[PBEsol ΔSCF on r2SCAN+rVV10 geometries] clean Ru(0001) surface, C atom (in C13H17HfO; bonded to H, 2 C and Hf; one of 6 alike) of reacted Hf(MeCp)2Me(OMe) (split into C13H17HfO (on Ru) and CH3 (on Ru)), coverage 0.63 per nm² (remark: its lab check passed, but had no case like this; other products may be lower; a charge-transfer final state, so the main line may lie higher): carbon 1s electron binding energy below the Fermi level after calibration against a single experimental peak = 284.68 eV
[r2SCAN ΔSCF on r2SCAN+rVV10 geometries] Ir(111) surface with a 1/4 ML (2×2) oxygen overlayer in fcc hollow sites, C atom (in C6H15O3Si; bonded to 2 H, O and C; C-O 1.45 Å, C-C 1.51 Å) of reacted Si(OEt)4 (split into C6H15O3Si (on Ir and O) and C2H5O (on Ir)), coverage 0.98 per nm² (remark: its lab check passed, but had no case like this; other products may be lower): carbon 1s electron binding energy below the Fermi level after calibration against a single experimental peak = 285.79 eV
[r2SCAN ΔSCF on r2SCAN+rVV10 geometries] clean Cu(111) surface, C atom (in C8H8O2Ru; bonded to H, 2 C and Ru; one of 4 alike) of reacted tricarbonyl(1,3-cyclohexadiene)ruthenium (split into C8H8O2Ru (on Cu) and CO (on Cu)), coverage 1.14 per nm² (remark: its lab check passed, but had no case like this; other products may be lower): carbon 1s electron binding energy below the Fermi level after calibration against a single experimental peak = 283.91 eV
[HSE06 ΔSCF on r2SCAN+rVV10 geometries] bare amorphous InGaZnO4, C atom (bonded to 2 H, C and In; one of 2 alike) of intact adsorbed InEt3, coverage 0.86 per nm² (remark: its lab check passed, but had no case like this; one small patch, and a learned potential made the glass; at best metastable, as a reacted form is lower): C 1s core-level binding energy (CLBE, from the surface's pre-adsorption vacuum level, aligned to one measured peak) = 289.22 eV
[PBEsol ΔSCF on r2SCAN+rVV10 geometries] β-Si₃N₄(0001) slab terminated by 6.0 NH₂ and 6.0 NH per square nanometer of surface, C atom (in C5H13O2Si; bonded to 3 H and O; 3.2 Å above the adsorbate-free surface's top heavy atom) of the adsorbed product of the step N-H* + Si(nPr)(OMe)3 → N-Si(nPr)(OMe)2* + MeOH, coverage 0.67 per nm² (remark: its lab check passed, but had no case like this; the product may have lower forms): C 1s core-level binding energy (CLBE, from the surface's pre-adsorption vacuum level, aligned to one measured peak) = 291.10 eV
[PBEsol ΔSCF on r2SCAN+rVV10 geometries] CH₃-capped (101) facet of SiO₂ in the α-cristobalite phase with 4.9 Si–CH₃ bonds per nm², C atom (in C5H8O2; bonded to 3 H and C; one of 2 alike) of reacted acetylacetone (enol) (turned into C6H11O2 (with CH3 from the slab, on Si)), coverage 0.61 per nm² (remark: its lab check passed, but had no case like this; other products may be lower): C 1s core-level binding energy (CLBE, from the surface's pre-adsorption vacuum level, aligned to one measured peak) = 289.45 eV
[HSE06 ΔSCF on r2SCAN+rVV10 geometries] hydrogen-passivated Si₀.₅Ge₀.₅(100)-2×1 surface (one H on each dimer atom), C atom (bonded to 2 N, and to Si of the surface) of intact adsorbed 1,3-dimethylimidazol-2-ylidene, coverage 0.82 per nm² (remark: one random arrangement of the alloy; at best metastable, as a reacted form is lower; a bond of the surface opens; less sure, as electrons probably drifted into a level that the hole pulls down): C 1s core-level binding energy (CLBE, from the surface's pre-adsorption vacuum level, aligned to one measured peak) = 291.97 eV
[HSE06 ΔSCF on r2SCAN+rVV10 geometries] HfO₂(1̄11) (monoclinic, fluorinated, F coverage 18.3 nm⁻²), C atom (bonded to 3 H and C) of intact adsorbed acetic acid, coverage 0.76 per nm² (remark: its lab check passed, but had no case like this; the surface is metastable, as it has a lower form; a bond of the surface opens): C 1s core-level binding energy (CLBE, from the surface's pre-adsorption vacuum level, aligned to one measured peak) = 291.98 eV
[PBEsol ΔSCF on r2SCAN+rVV10 geometries] bare Si(100) slab with p(2×2) dimer buckling, C atom (bonded to 3 H and C; C-C 1.51 Å) of intact adsorbed GaEt3, coverage 0.85 per nm² (remark: its lab check passed, but had no case like this; at best metastable, as a reacted form is lower): C 1s core-level binding energy (CLBE, from the surface's pre-adsorption vacuum level, aligned to one measured peak) = 289.22 eV
[PBEsol ΔSCF on r2SCAN+rVV10 geometries] uncovered (111) face of CoSi₂ with a terminal silicon–cobalt–silicon trilayer, C atom (in C4H10AlO; bonded to 3 H and C; one of 2 alike) of reacted AlMe2(OiPr) (split into C4H10AlO (on Co and Si) and CH3 (on Si)), coverage 0.91 per nm² (remark: its lab check passed, but had no case like this; other products may be lower; the hole is probably overscreened in this small cell): carbon 1s electron binding energy below the Fermi level after calibration against a single experimental peak = 285.20 eV
[HSE06 ΔSCF on r2SCAN+rVV10 geometries] bare Ge(100), with buckled dimers (p(2×2)), C atom (in C2H6Ga; bonded to 3 H and Ga; one of 2 alike) of reacted GaMe3 (split into C2H6Ga (on Ge) and CH3 (on Ge)), coverage 0.78 per nm² (remark: its lab check passed, but had no case like this; other products may be lower): C 1s core-level binding energy (CLBE, from the surface's pre-adsorption vacuum level, aligned to one measured peak) = 288.66 eV
[r2SCAN ΔSCF on r2SCAN+rVV10 geometries] bare C54-TiSi2(001), C atom (bonded to H, 2 C and Mg; one of 6 alike) of intact adsorbed MgCp2, coverage 0.64 per nm² (remark: its lab check passed, but had no case like this; the thin slab distorts; the surface is metastable, as it has a lower form; partly dissociated, with a bond stretched by over 18%; a charge-transfer final state, so the main line may lie higher): carbon 1s electron binding energy below the Fermi level after calibration against a single experimental peak = 284.75 eV
[HSE06 ΔSCF on r2SCAN+rVV10 geometries] gaseous trifluoroiodomethane (CF3I), C atom (bonded to 3 F and I), isolated molecule: C 1s core ionization energy (vacuum-level reference, calibrated using one measured peak) = 299.21 eV, C 1s binding energy shift relative to C bonded to 4 H in gas-phase CH₄ = 8.37 eV
[PBEsol ΔSCF on r2SCAN+rVV10 geometries] hydroxylated α-Al2O3(0001), with 15.3 bridging OH per nm², C atom (in a molecule with no bond to the surface; bonded to H and 2 C; one of 5 alike) of intact adsorbed aniline, coverage 0.73 per nm²: C 1s core-level binding energy (CLBE, from the surface's pre-adsorption vacuum level, aligned to one measured peak) = 289.43 eV
[RPBE ΔSCF on r2SCAN+rVV10 geometries] clean NiSi(010) (Pnma setting, b the shortest axis), C atom (in C10H10Ru; bonded to H, 2 C and Ru; one of 8 alike) of reacted RuCp2 (rearranged), coverage 0.89 per nm² (remark: its lab check passed, but had no case like this; the thin slab distorts; the surface is metastable, as it has a lower form; other products may be lower): carbon 1s electron binding energy below the Fermi level after calibration against a single experimental peak = 285.36 eV
[r2SCAN ΔSCF on r2SCAN+rVV10 geometries] clean W(110) surface, C atom (in C3H9Si; bonded to 3 H and Si) of the adsorbed product of the step SiMe3(NMe2) → SiMe3* + NMe2*, coverage 0.88 per nm² (remark: its lab check passed, but had no case like this; the product may have lower forms): carbon 1s electron binding energy below the Fermi level after calibration against a single experimental peak = 283.87 eV
[r2SCAN ΔSCF on r2SCAN+rVV10 geometries] clean Mo(110) surface, C atom (bonded to H and 2 C, and to Mo of the surface; C-C 1.44 to 1.47 Å, C-surface Mo 2.15 Å) of intact adsorbed thiophene, coverage 0.89 per nm² (remark: its lab check passed, but had no case like this; at best metastable, as a reacted form is lower): carbon 1s electron binding energy below the Fermi level after calibration against a single experimental peak = 284.03 eV
[PBEsol ΔSCF on r2SCAN+rVV10 geometries] bare NiAl(110), C atom (in CF; bonded to F, and to 2 Ni and 2 Al of the surface) of reacted CF2 (split into CF (on Al and Ni) and F (on Al)), coverage 1.08 per nm² (remark: its lab check passed, but had no case like this; other products may be lower): carbon 1s electron binding energy below the Fermi level after calibration against a single experimental peak = 284.71 eV
[HSE06 ΔSCF on r2SCAN+rVV10 geometries] hydroxylated β-Ga2O3(010), with 5.8 terminal OH and 5.8 bridging OH per nm², C atom (in C2H6Ga; bonded to 3 H and Ga; one of 2 alike) of the adsorbed product of the step O-H* + GaMe3 → O-GaMe2* + CH4, coverage 0.73 per nm² (remark: its lab check passed, but had no case like this; the product may have lower forms): C 1s core-level binding energy (CLBE, from the surface's pre-adsorption vacuum level, aligned to one measured peak) = 288.54 eV
[RPBE ΔSCF on r2SCAN+rVV10 geometries] clean Rh(111) surface, C atom (in C8H10O2Ru; bonded to O and Ru, and to Rh of the surface; one of 2 alike) of the adsorbed product of the step Ru(dmbd)(CO)3 → Ru(dmbd)(CO)2* + CO* (dmbd = 2,3-dimethylbutadiene), coverage 1.01 per nm² (remark: its lab check passed, but had no case like this; the product may have lower forms): carbon 1s electron binding energy below the Fermi level after calibration against a single experimental peak = 285.44 eV
[PBEsol ΔSCF on r2SCAN+rVV10 geometries] clean m-ZrO₂(1̄11), C atom (in C6H18N3Zr; bonded to 3 H and N; C-N 1.47 Å; one of 5 alike) of reacted Zr(NMe2)4 (split into C6H18N3Zr (on O and Zr) and C2H6N (on Zr)), coverage 0.75 per nm² (remark: its lab check passed, but had no case like this; other products may be lower): C 1s core-level binding energy (CLBE, from the surface's pre-adsorption vacuum level, aligned to one measured peak) = 290.52 eV
[r2SCAN ΔSCF on r2SCAN+rVV10 geometries] bare RuAl(110), C atom (bonded to F, and to 2 Ru of the surface) of intact adsorbed CF, coverage 1.00 per nm² (remark: its lab check passed, but had no case like this; at best metastable, as a reacted form is lower): carbon 1s electron binding energy below the Fermi level after calibration against a single experimental peak = 285.49 eV
[HSE06 ΔSCF on r2SCAN+rVV10 geometries] gaseous tris(acetylacetonato)gallium (Ga(acac)3), C atom (bonded to O and 2 C; one of 6 alike), isolated molecule (remark: its lab check passed, but lacked some of these elements): C 1s core ionization energy (vacuum-level reference, calibrated using one measured peak) = 292.34 eV, C 1s binding energy shift relative to C bonded to 4 H in gas-phase CH₄ = 1.50 eV
[PBEsol ΔSCF on r2SCAN+rVV10 geometries] gaseous bis(1-dimethylamino-2-methyl-2-propoxo)nickel (Ni(dmamp)2), C atom (bonded to 3 H and C; one of 4 alike), isolated molecule (remark: its lab check passed, but lacked some of these elements): C 1s core ionization energy (vacuum-level reference, calibrated using one measured peak) = 289.80 eV, C 1s binding energy shift relative to C bonded to 4 H in gas-phase CH₄ = -1.04 eV